the KCl (100)/FeSi (100) heterojunction was studied in r²SCAN+rVV10 with HSE06 band edges, where its valence band discontinuity ΔEv (positive if higher in the film) equals -3.83 eV and its conduction band discontinuity ΔEc (positive if higher in the film) equals 1.31 eV.
the Li₂O (111)/MgO₂H₂ (0001) heterojunction was studied in r²SCAN+rVV10 with HSE06 band edges, where its valence band discontinuity ΔEv (positive if higher in the film) equals 1.21 eV and its conduction band discontinuity ΔEc (positive if higher in the film) equals 1.33 eV.
the cubic ZnS (111)A/ZrS₂ (0001) heterojunction was studied in r²SCAN+rVV10 with HSE06 band edges, where its valence band discontinuity ΔEv (positive if higher in the film) equals 0.706 eV and its conduction band discontinuity ΔEc (positive if higher in the film) equals 2.44 eV.
Within r²SCAN+rVV10 with HSE06 band edges, the NaBr (100)/TlBiS₂ (10-14) heterojunction is found to have a valence band discontinuity ΔEv (positive if higher in the film) of -2.30 eV and a conduction band discontinuity ΔEc (positive if higher in the film) of 2.65 eV.
the SiC (110) (F-43m)/TmNiSb (110) heterojunction was studied in r²SCAN+rVV10 with HSE06 band edges (remark: 4f levels left out), where its valence band discontinuity ΔEv (positive if higher in the film) equals -1.61 eV and its conduction band discontinuity ΔEc (positive if higher in the film) equals 0.227 eV.
the NiWO₄ (010)/MgWO₄ (010) heterojunction, fit 2 was studied in r²SCAN+rVV10 with HSE06 band edges, where its valence band discontinuity ΔEv (positive if higher in the film) equals 0.762 eV and its conduction band discontinuity ΔEc (positive if higher in the film) equals -0.165 eV.
the GdGaO₃ (001)/Cu₂GeSe₃ (010) heterojunction was studied in r²SCAN+rVV10 with HSE06 band edges (remark: 4f levels left out), where its valence band discontinuity ΔEv (positive if higher in the film) equals -3.49 eV and its conduction band discontinuity ΔEc (positive if higher in the film) equals 1.85 eV.
Within r²SCAN+rVV10 with HSE06 band edges, the trigonal SiO₂ (01-11)/ZnO₂H₂ (001) heterojunction is found to have a valence band discontinuity ΔEv (positive if higher in the film) of -1.14 eV and a conduction band discontinuity ΔEc (positive if higher in the film) of 1.80 eV.
the Rb₂PbCl₆ (100)/Si₂N₂O (110) heterojunction was studied in r²SCAN+rVV10 with HSE06 band edges, where its valence band discontinuity ΔEv (positive if higher in the film) equals -1.20 eV and its conduction band discontinuity ΔEc (positive if higher in the film) equals -5.57 eV.
the Ca₂Si (100)/SrCaSi (100) heterojunction was studied in r²SCAN+rVV10 with HSE06 band edges, where its valence band discontinuity ΔEv (positive if higher in the film) equals 0.208 eV and its conduction band discontinuity ΔEc (positive if higher in the film) equals 0.0430 eV.
Within r²SCAN+rVV10 with HSE06 band edges, the AlInP₂ (112) [zincblende (110)]/HfSiO₄ (101) heterojunction is found to have a valence band discontinuity ΔEv (positive if higher in the film) of 2.72 eV and a conduction band discontinuity ΔEc (positive if higher in the film) of -2.38 eV.
Fm-3m BaO(100) on F-43m GaAs(100), fit 2 was studied in r²SCAN+rVV10 with HSE06 band edges, where its valence band discontinuity ΔEv (positive if higher in the film) equals -2.19 eV and its conduction band discontinuity ΔEc (positive if higher in the film) equals -0.270 eV.
the Nb₂O₅ (100)/GdAlO₃ (001) heterojunction was studied in r²SCAN+rVV10 with HSE06 band edges (remark: 4f levels left out), where its valence band discontinuity ΔEv (positive if higher in the film) equals -0.323 eV and its conduction band discontinuity ΔEc (positive if higher in the film) equals -3.05 eV.
Within r²SCAN+rVV10 with HSE06 band edges, the Bi₂Al₄O₉ (010)/Ga₂AsP (100) [zincblende (110)] heterojunction is found to have a valence band discontinuity ΔEv (positive if higher in the film) of -2.35 eV and a conduction band discontinuity ΔEc (positive if higher in the film) of -0.246 eV.
the SrF₂ (111)/YPO₄ (100) heterojunction was studied in r²SCAN+rVV10 with HSE06 band edges, where its valence band discontinuity ΔEv (positive if higher in the film) equals -0.731 eV and its conduction band discontinuity ΔEc (positive if higher in the film) equals 0.469 eV.
Within r²SCAN+rVV10 with HSE06 band edges, the NaF (100)/GeAsSe (001) heterojunction is found to have a valence band discontinuity ΔEv (positive if higher in the film) of -2.54 eV and a conduction band discontinuity ΔEc (positive if higher in the film) of 4.02 eV.
the CaF₂ (111)/hexagonal BN (0001) heterojunction was studied in r²SCAN+rVV10 with HSE06 band edges, where its valence band discontinuity ΔEv (positive if higher in the film) equals -2.80 eV and its conduction band discontinuity ΔEc (positive if higher in the film) equals 1.18 eV.
Within r²SCAN+rVV10 with HSE06 band edges, the RbF (100)/LiO (10-10) heterojunction is found to have a valence band discontinuity ΔEv (positive if higher in the film) of -2.65 eV and a conduction band discontinuity ΔEc (positive if higher in the film) of 0.728 eV.
the SrF₂ (110)/Ca₂GeO₄ (100) heterojunction, fit 2 was studied in r²SCAN+rVV10 with HSE06 band edges, where its valence band discontinuity ΔEv (positive if higher in the film) equals -3.03 eV and its conduction band discontinuity ΔEc (positive if higher in the film) equals 0.589 eV.
the rhombohedral Al₂O₃ (0001)/Y₂SiO₅ (11-1) heterojunction was studied in r²SCAN+rVV10 with HSE06 band edges, where its valence band discontinuity ΔEv (positive if higher in the film) equals -0.0803 eV and its conduction band discontinuity ΔEc (positive if higher in the film) equals 1.56 eV.
F-43m CdSe(100) on I-4 Cu2ZnGeTe4(100), fit 2 was studied in r²SCAN+rVV10 with HSE06 band edges, where its valence band discontinuity ΔEv (positive if higher in the film) equals -1.18 eV and its conduction band discontinuity ΔEc (positive if higher in the film) equals -0.181 eV.
the Li₂PdO₂ (001)/InGaAs₂ (001) [zincblende (100)] heterojunction was studied in r²SCAN+rVV10 with HSE06 band edges, where its valence band discontinuity ΔEv (positive if higher in the film) equals -1.67 eV and its conduction band discontinuity ΔEc (positive if higher in the film) equals 1.02 eV.
Within r²SCAN+rVV10 with HSE06 band edges, the InNbO₄ (010)/hexagonal GaN (10-10) heterojunction is found to have a valence band discontinuity ΔEv (positive if higher in the film) of -2.04 eV and a conduction band discontinuity ΔEc (positive if higher in the film) of -0.373 eV.
the SrF₂ (111)/CdCN₂ (01-12) heterojunction was studied in r²SCAN+rVV10 with HSE06 band edges, where its valence band discontinuity ΔEv (positive if higher in the film) equals -3.96 eV and its conduction band discontinuity ΔEc (positive if higher in the film) equals 1.51 eV.
the MoO₃ (100)/La₂TiO₅ (001) heterojunction was studied in r²SCAN+rVV10 with HSE06 band edges, where its valence band discontinuity ΔEv (positive if higher in the film) equals -2.07 eV and its conduction band discontinuity ΔEc (positive if higher in the film) equals -3.96 eV.
Within r²SCAN+rVV10 with HSE06 band edges, F-43m ZnS(110) on Pm-3m LaAlO3(110) is found to have a valence band discontinuity ΔEv (positive if higher in the film) of 2.07 eV and a conduction band discontinuity ΔEc (positive if higher in the film) of 0.605 eV.
Within r²SCAN+rVV10 with HSE06 band edges, the ZnTe (110)/CuAlS₂ (110) heterojunction is found to have a valence band discontinuity ΔEv (positive if higher in the film) of 0.476 eV and a conduction band discontinuity ΔEc (positive if higher in the film) of -0.625 eV.
the CuGaSe₂ (101)/Cu₂ZnGeSe₄ (101) heterojunction was studied in r²SCAN+rVV10 with HSE06 band edges, where its valence band discontinuity ΔEv (positive if higher in the film) equals -0.283 eV and its conduction band discontinuity ΔEc (positive if higher in the film) equals 0.286 eV.
Within r²SCAN+rVV10 with HSE06 band edges, the AlN (10-10)/NiCl₂ (0001) heterojunction is found to have a valence band discontinuity ΔEv (positive if higher in the film) of 1.31 eV and a conduction band discontinuity ΔEc (positive if higher in the film) of 2.72 eV.
Fm-3m MgO(100) on Pnma Nd2S3(101) was studied in r²SCAN+rVV10 with HSE06 band edges (remark: 4f levels left out), where its valence band discontinuity ΔEv (positive if higher in the film) equals -1.70 eV and its conduction band discontinuity ΔEc (positive if higher in the film) equals 3.56 eV.
Within r²SCAN+rVV10 with HSE06 band edges, the LiF (100)/CsPbCl₃ (100) heterojunction is found to have a valence band discontinuity ΔEv (positive if higher in the film) of -4.46 eV and a conduction band discontinuity ΔEc (positive if higher in the film) of 5.83 eV.
Within r²SCAN+rVV10 with HSE06 band edges, Fm-3m PbS(111) on R-3 Zn2SiO4(21-31) is found to have a valence band discontinuity ΔEv (positive if higher in the film) of 3.09 eV and a conduction band discontinuity ΔEc (positive if higher in the film) of -1.32 eV.